DFT results

Calculations on Se substituting for Ge in Ge₂N₂O [Cm] (on 1 of 12 sublattice sites) with r2SCAN+D3(BJ)-ATM (remark: doubtful: it includes the strain energy of another functional's geometry) yield a substitutional energy of 5.0 eV.
With r2SCAN+D3(BJ), we obtain for O substituting for Se (site 3 of 4) in 4H-NbSe₂ [P-6m2] (on 1 of 24 sublattice sites) a substitutional energy of -1.8 eV.